First-principles data

Within PBE, PdIrTi₂Si₄ [Pm] (+1.5% isotropic strain within the (001) plane) is found to have a cell volume per atom of 14.8 Å³/atom.